Computed values

tetragonal Ag₅Br₄F in No. 139
functional: PET-MAD-S 1.6+D3(BJ) (machine-learned potential)
volume per atom: 23.2 Å^3/atom

Ca2RuBiO6 in C2/m
functional: r²SCAN
ρ_calc: 5.963 g/cc
average nearest-neighbour interatomic distance: 2.074 Å
length of lattice vector a: 9.748 Å
unit-cell parameter b: 5.761 Å
cell parameter along the c axis: 5.754 Å
β (conventional cell): 123.1 degrees

cubic Co₂La in No. 227, magnetic ordering: ferromagnetic
functional: GGA-PBEsol
volume per atom: 15.1 Å^3/atom

LuNi₂ Laves phase
functional: SevenNet-l3i5 (machine-learned potential)
lowest zone-center optical phonon frequency (negative if imaginary): 108.2 1/cm

cubic CuF₆Rb₂Rh in No. 225
functional: r²SCAN
E_form: -2.29 eV/atom

tetragonal Br₄Cl₂Cs₂Ir in No. 139
functional: r²SCAN
volume per atom: 33.0 Å^3/atom

Co2BC3 in Fmmm
functional: GGA-PBEsol
remark: doubtful
magnetization M: 0.04 μB per atom

TaSe2 in Fmm2, -1% biaxial strain in the (010) plane
functional: r²SCAN+D3(BJ)
N(E) within ~0.2 eV of EF: 0.760 states/eV per atom
⟨vF⟩: 2.755 10⁵ m/s
E(ε) − E(0): 3.151 meV/atom
mean in-plane stress (negative in compression): -2.300 GPa

NaUO4 in R-3m
functional: GGA-PBEsol
lowest zone-center optical phonon frequency (negative if imaginary): 120.4 1/cm

monoclinic Te₈W₅ in No. 12
functional: r²SCAN
N(E) within ~0.4 eV of EF: 0.520 states/eV per atom

In2Ga3P5 in Cm, +2.4% uniaxial strain along [010]
functional: mTASK
calculated band gap: 2.22 eV
measured: Ga0.6In0.4P (alloy, F-43m): optical gap = 1.85 eV (continuous film 3-3.5 nm thick on GaP(111), ion-implanted and annealed, light absorption edge extrapolation)

CdNi2 in Pnma
functional: MACE-MPA-0 (machine-learned potential)
Debye temperature from elastic wave velocities: 314.7 K